crystal	symmetry	functional	calculated bandgap energy [eV]
InGa3AsSb3	Cm	optB88-vdW	0.00